Simulation summary

HSE06 on r²SCAN geometries predicts that a Ga atom (neighbours O at 1.83, 1.90 and 1.93 Å; nearest metal Ga at 2.73 Å; 1.97 Å from the defect) with the most spin in its sphere at an O vacancy (charge +1; the missing O was bonded to 1 Ga and 3 Zn; nearest metals Ga at 2.0 Å, Zn at 2.2 Å, Zn at 2.3 Å, Zn at 2.7 Å and Zn at 3.3 Å) in amorphous ternary oxide containing gallium and zinc in a mole ratio of 1 to 2 (remark: a learned potential made the glass; this form is never the stable one in HSE06) has a s-orbital spin population in the atom's PAW sphere of 0.121 electrons, a p-electron spin moment of the atom within its PAW sphere of 0.105 electrons and a local d spin magnetization in the PAW sphere of 0.009 electrons.

optB88-vdW//rev-vdW-DF2 gives cyclo[CH(O)CH2CHCHCHCH]* → cyclo[CCHCH2CH(O)CHCH]* + H* on Ru(10-15) (remark: not checked against measurements) a ΔE_rxn (species adsorbed separately) of 0.24 eV.